Calculated properties

Mg3Pt5 in Cmmm was studied in r2SCAN meta-GGA, where its average volume of magnesium atoms by Bader partitioning equals 5.1 Å^3 and its average volume of platinum atoms by Bader partitioning equals 21.5 Å^3.

CaPdBi in Pnma was studied in r2SCAN meta-GGA, where its mean atomic volume equals 24.2 Å3/atom.

Within r2SCAN meta-GGA, the 121Sb Mössbauer resonance in Na4Pu3SbS8 in R-3m is found to have a Sb Mössbauer isomer shift with respect to InSb of -8.89 mm/s, a Sb quadrupole coupling constant of 1.54 mm/s, a principal EFG component V_zz at the Sb site of -3.51 ×10²¹ V/m² and an asymmetry parameter η of the Sb EFG tensor of 0.00.

Within r2SCAN meta-GGA, Mo3S3I in R-3 is found to have a size of the S NMR quadrupolar coupling C_Q of 5.31 MHz, a frequency of the uppermost S NQR line of 2.81 MHz, a principal EFG component V_zz at the I site of 20.4 ×10²¹ V/m², an asymmetry parameter η of the I EFG tensor of 0.00, a size of the I NMR quadrupolar coupling C_Q of 339 MHz and a frequency of the uppermost I NQR line of 102 MHz.